First-principles data

| Formula | Space group | System | Functional | Remark | Result |
|---|---|---|---|---|---|
| AgNCO | P21/m | Pb substituting for Ag, 1 in 8 | rVV10 | - | calculated widest gap near the Fermi level 1.473 eV; calculated gap between filled and empty levels 0.000 eV |
| triclinic Ba2SSe3 | #1 | P on the Se site (PSe) (site 2 of 3), 1 in every 18 substituted | r2SCAN+D4 | - | net spin moment of the cell 1 μB; largest spin moment on one atom 0.297 μB |
| triclinic S2Sb6Se4Te3 | #1 | neutral missing S atom (VS) (site 1 of 2), calculated in a cell of 30 atoms | r2SCAN+D3(BJ) | - | mean outward shift of the defect site's first shell of neighbours -0.112 Å; largest shift of a host atom 0.451 Å |
| trigonal Li2N2Ti | #164 | neutral interstitial O (O_i), calculated in a cell of 45 atoms | AK13 | - | calculated widest gap near the Fermi level 1.151 eV; calculated gap between filled and empty levels 0.000 eV |
| tetragonal Ba2Ge3InZn4 | #115 | neutral missing Ge atom (VGe) (4-fold site), calculated in a cell of 30 atoms | DFT-HSE06 | - | density of states within about 0.4 eV of the Fermi level 0.260 states/eV per atom |
| tetragonal Si2Y (110) | - | 11.1 Å thick film | DFT-HSE06 | doubtful: it includes the strain energy of another functional's geometry | surface energy 0.74 J/m² |
| In2GaAl2As5 | Imm2 | - | DFT-PBEsol | without LO-TO splitting | top optical phonon 365 cm⁻¹ |
| NbMoPt4 | Pmmm | (110) surface, 9.1 Å film | WC | - | calculated band gap 0.00 eV |
| rhombohedral C4Cr2NbTa (11-20) | #166 | 4.6 Å thick film | HISS | - | density of states within about 0.2 eV of the Fermi level 0.292 states/eV per atom; spin polarisation near the Fermi level 24.99 %; largest spin moment on one atom 2.667 μB |
| BaIPb | - | neutral missing Pb atom (VPb) in a sheet, calculated in a cell of 24 atoms | HSEsol | - | largest spin moment on one atom 0.187 μB |
| tetragonal CoNi2Pd (110) | #123 | 3.6 Å thick film | HSE12s | doubtful: it includes the strain energy of another functional's geometry | surface energy 1.10 J/m² |
| monoclinic HfS8SnV2 | #6 | - | BEEF-vdW | doubtful: it relaxed to a cell whose proportions differ from the given one's by over 8% | volume 22.2 Å³ per atom |
| monoclinic SiTe2 | #14 | two-dimensional crystal, 2L | HSE06+D3 | - | cleavage energy 0.17 J/m² |
| trigonal CoNi2 (0001) | #164 | 6.0 Å thick film | r2SCAN-L | - | density of states within about 0.2 eV of the Fermi level 1.079 states/eV per atom; spin polarisation near the Fermi level -72.58 %; largest spin moment on one atom 1.796 μB |
| monoclinic PbSSnTe (010) | #11 | 8.6 Å thick film | HSE12 | - | electron affinity 3.30 eV |
| hexagonal AgSc6Te2 | #189 | - | OFR2 | - | density of states within about 0.4 eV of the Fermi level 1.058 states/eV per atom |
| monoclinic NbP2Ta (010) | #7 | 4.7 Å thick film | DFT-PBEsol | - | surface energy 2.33 J/m² |
| hexagonal AuSiY (11-20) | #187 | 10.7 Å thick film | DFT-PBEsol | - | density of states within about 0.2 eV of the Fermi level 0.617 states/eV per atom |
| orthorhombic SSc3Se2 (001) | #71 | 5.7 Å thick film | DFT (LDA) | - | work function 3.46 eV |
| monoclinic Pb3Se4Sn (010) | #12 | 10.7 Å thick film | DFT-HSE06 | - | electron affinity 4.25 eV |
| triclinic InSe3Sn (001) | #2 | 7.2 Å thick film | optPBE-vdW | - | calculated smallest direct gap 1.527 eV |
| TiNb2Ru4Al | R-3m | - | HISS | - | density of states within about 0.4 eV of the Fermi level 0.227 states/eV per atom |
| tetragonal Fe3LaTa2 (101) | #123 | 11.6 Å thick film | r2SCAN+rVV10 | - | density of states within about 0.2 eV of the Fermi level 0.863 states/eV per atom |
| monoclinic Ga2Ge2Y5 | #8 | - | DFT-PBEsol | - | calculated band gap 0.00 eV |